formula	symmetry	method	result
Zr3N2I4	P3m1	r²SCAN+rVV10	ρ_calc 6.17 g/cm3; decomposition energy (negative if stable) 54 meV/atom; atomisation energy per atom 5.15 eV/atom; DOS at the Fermi level 0.12 per eV per atom
Sr2GeS4	P21	HSE06	calculated band gap Eg 3.6 eV